DFT results

At the HSE12 level, a (100) film of Co₂YBGe (about 7 Å thick (on the ordered crystal's own axes), with Pt for the outermost Co) shows a theoretical band-gap energy of 0.00 eV.